Simulation summary

crystal	symmetry	functional	volume [A^3/atom]
Al1 Fe2 S2	I4/mmm	PET-OMat-S (machine-learned potential)	16.1